* Sb4S4BrI3 in Pm: PET-OMat-S+D3(BJ) (machine-learned potential) volume per atom 28.2 Å3/atom
* wurtzite zinc sulfide in P6_3mc: BLYP calculated smallest valence-to-conduction band gap at the same k-point 2.216 eV [experiment: band gap = 3.91 eV (2H, 2 K, gap at Gamma)]
* BiTaSe4 in P-6m2, biaxial ε_∥ = +0.75%, (0001) plane: PBE+D3(BJ) unit-cell edge length a 3.583 Å, lattice constant c 13.13 Å, density ρ 8.030 g/cm^3, average nearest-neighbor distance 2.755 Å, shortest Bi–neighbor distance in the first coordination shell 2.876 Å, longest Bi bond length in the first coordination shell 2.876 Å
* InRuSn4 in I4/mcm: GGA-PBE volume per atom 24.0 Å3/atom